DFT results

compound & space group & case & theory & remark & hole effective mass mh* harmonically averaged over directions [m₀] \\
\hline
WMoO6 & P4/n & -0.75% uniaxial strain along [100] & vdW-DF-cx & doubtful & 1.128 \\
cubic perovskite CaCsF3 & - & - & WC & doubtful & 3.457 \\